NbTaV₂O₈ [#35], magnetic ordering: ferromagnetic by GGA-PBEsol => total magnetic moment per atom 0.3 μB/atom
Ni₅Ir [#189], biaxial ε∥ = +1.5%, (0001) plane by r²SCAN => average DOS within approximately ±0.2 eV of the Fermi level 1.273 states/eV per atom, degree of spin polarisation around EF -75.89 %, maximum atom-resolved spin moment 0.895 μ_B, orbital magnetic moment μL of the most magnetic species 0.127 μ_B, E_strained − E_unstrained 7.237 meV/atom, mean in-plane normal stress in the tension-positive convention 6.053 GPa
BiCuRb₅P [#160] by r²SCAN => average volume per atom 37 Å3/atom
PdTeO₃ [#11], biaxial ε∥ = +2%, (001) plane by HSE => computed band gap 2.2 eV